First-principles data

## GeN8Si4Sn [I-4], neutral missing tin atom, 56-atom cell, chemical potentials of the pure elements
WC results
remark: doubtful: it includes the strain energy of another functional's geometry
formation energy E_f: 7.13 eV

## NbS4Se4W3 [P-6m2], neutral missing selenium atom (site 1 of 2), 36-atom cell, chemical potentials of the pure elements
SevenNet-l3i5 (machine-learned potential) results
remark: doubtful: it includes the strain energy of another functional's geometry
formation energy E_f: 2.25 eV

## Th3P4-type As4Pa3, neutral native arsenic interstitial, As-rich limit, 28-atom supercell
r2SCAN+rVV10 results
formation energy E_f: 2.32 eV

## STe5Zn6 [Pm], neutral sulfur-on-tellurium antisite defect (site 1 of 5), 24-atom cell, chemical potentials of the pure elements
DFT-HSE06 results
remark: doubtful: it includes the strain energy of another functional's geometry
formation energy E_f: -0.43 eV

## Sr2CaIr intermetallic [Pnma], neutral xenon at an interstitial site, 32-atom cell, chemical potentials of the pure elements
DFT-r2SCAN results
formation energy E_f: 3.28 eV

## gold silicide Au6Si [P4/mmm], neutral missing silicon atom, Si-rich limit, 28-atom supercell
TM results
remark: doubtful: it includes the strain energy of another functional's geometry
formation energy E_f: 1.13 eV

## barium titanium lead oxide Ba3Ti2PbO9 [Amm2], neutral lead-on-barium antisite defect (site 1 of 2), 30-atom cell, chemical potentials of the pure elements
MACE-MPA-0 (machine-learned potential) results
formation energy E_f: 3.81 eV

## NbPd6Zn [P4/mmm], neutral Nb-on-Zn antisite, 32-atom cell, from the pure elements
MS1 results
remark: doubtful: it includes the strain energy of another functional's geometry
formation energy E_f: -0.46 eV

## AgAsGeO5 [C2/c], neutral missing germanium atom, 32-atom cell, chemical potentials of the pure elements
SevenNet-0 (machine-learned potential) results
formation energy E_f: 6.98 eV

## C2GePTi4 [P-6m2], neutral native carbon interstitial, 32-atom cell, chemical potentials of the pure elements
DFT-r2SCAN results
formation energy E_f: 2.18 eV

## Fe2Co3 intermetallic [I4/mmm], neutral iron-on-cobalt antisite defect (8-fold site), Fe-rich limit, 25-atom supercell
SevenNet-0 (machine-learned potential) results
remark: doubtful: it relaxed to a cell whose proportions differ from the given one's by over 8%
formation energy E_f: 0.37 eV

## calcium rhodium phosphide Ca2Rh3P [R-3m], neutral missing calcium atom, 24-atom cell, chemical potentials of the pure elements
DFT-HSE06 results
remark: doubtful: it includes the strain energy of another functional's geometry
formation energy E_f: 1.92 eV